Simulation summary

| Crystal | System | Functional | Remark | Result |
|---|---|---|---|---|
| Mo(110) with 3.6×10¹⁴ F/cm² on its terrace | etch step *MoO2 + *F → MoO2F(g) (the Mo is an adatom, and takes F from the terrace), lateral cell area of 1.12 nm² | RPBE//r²SCAN+rVV10 | not checked against measurements | reaction energy to the adsorbed products, before desorption 0.73 eV; reaction energy to the adsorbed product in its lowest form found -0.06 eV |
| surface reaction CH3CH2CH2_ads → CH3CHCH2_ads + H_ads on single-crystal Ru(0001) | - | rev-vdW-DF2 | not checked against measurements | reaction energy with each species adsorbed separately -0.52 eV |